Calculated properties

With GGA-PBEsol, we obtain for the (112̄0) surface of IrRu in P6̄m2 (4.1 Å thick) a surface energy γ of 3.56 J m-2.